kesterite SnZnCu$_2$Se$_4$ (space group I$\bar{4}$, #82), cobalt replacing copper (site 1 of 2), substituted fraction x = 1/8 / r²SCAN (remark: doubtful: the moment doesn't fit the electron count, so bands are partly filled on this k-mesh) / M$_{tot}$ per cell: 2.427 Bohr magnetons / maximum local spin moment: 2.249 Bohr magnetons